Cu3SnS4 (I-42m): calculated and measured properties

Density. Calculations give 4.87 g/cm³ with HSE06+D3, 4.66 g/cm³ with hybrid DFT (HSE06), 5 g/cm³ with DFT (LDA), 4.79 g/cm³ with r2SCAN+rVV10, 4.6 g/cm³ with DFT-PBE and 4.73 g/cm³ with DFT (r2SCAN). Measurements give 4.56 g/cm³ (kuramite) and 4.645 g/cm³ (tetragonal, calculated from X-ray cell).